Computed values

| compound | space group | functional | T_c obtained by solving the anisotropic Eliashberg equations [K] |
|---|---|---|---|
| Li2IrN | #71 | anisotropic Eliashberg theory in PBEsol | 1.7 |
| ReGa4 | #229 | anisotropic Eliashberg theory in PBEsol | 3.6 |
| SrPdP | #187 | anisotropic Eliashberg theory in PBEsol | 0.7 |
| Zr2AuIn | I4/mmm | anisotropic Eliashberg theory in PBEsol | 1.7 |
| LaThBe4C4 | #123 | anisotropic Eliashberg theory in PBEsol | 4.3 |
| LaLuMg2 | Fm-3m | anisotropic Eliashberg theory in PBEsol | 0.2 |
| HfTiSi | #139 | anisotropic Eliashberg theory in PBEsol | 1.7 |
| LuPb3 | #221 | anisotropic Eliashberg theory in PBEsol | 4.0 |
| ScOs2Si2 | #139 | anisotropic Eliashberg theory in PBEsol | 0.6 |
| LuZrGe | P4/nmm | anisotropic Eliashberg theory in PBEsol | 0.7 |
| Zr3Zn | #221 | anisotropic Eliashberg theory in PBEsol | 1.0 |
| SrLaCu2Sb2 | #164 | anisotropic Eliashberg theory in PBEsol | 0.0 |